Compound & Space group & Method & Electron λ_mfp (300 K, r2SCAN) [nm] \\
\hline
Sr2CaGe2N2 & P21/m & phonons alone in r2SCAN, at 300 K & 15.9 \\
Li2Ni3Zn4 & P-3m1 & phonons alone in r2SCAN, at 300 K & 11.9 \\
Ca2Pt2In & C2/c & phonons alone in r2SCAN, at 300 K & 13.0 \\
Y3HgS & Pnma & phonons alone in r2SCAN, at 300 K & 4.0 \\
LiHf3H8 & Pm-3m & phonons alone in r2SCAN, at 300 K & 9.6 \\
HfPd15Pb4 & P4/mmm & phonons alone in r2SCAN, at 300 K & 13.8 \\
HoPtGe & Pnma & phonons alone in r2SCAN, at 300 K & 6.0 \\
HgIn4Te3 & P2/c & phonons alone in r2SCAN, at 300 K & 3.4 \\
LaAg2Zn3 & P6/mmm & phonons alone in r2SCAN, at 300 K & 6.0 \\
Pd2InSe3 & P-3m1 & phonons alone in r2SCAN, at 300 K & 5.3 \\
ordered V2In0.5Al0.5C & P-6m2 & phonons alone in r2SCAN, at 300 K & 5.4 \\
Ag3ZnIn & P21/m & phonons alone in r2SCAN, at 300 K & 15.5 \\
Sc2SbTe & P63/mmc & phonons alone in r2SCAN, at 300 K & 6.1 \\
CaPdIn & Pnma & phonons alone in r2SCAN, at 300 K & 9.8 \\
PrNd6Se8 & Fm-3m & phonons alone in r2SCAN, at 300 K & 5.1 \\